Simulation summary

Q: What does GGA-PBE give for MgZnSi2N4 (Pc)?
A: The average nearest-neighbor distance around Mg (CN = 4) is 2.096 Å and the average nearest-neighbor distance around Zn (CN = 4) is 2.076 Å.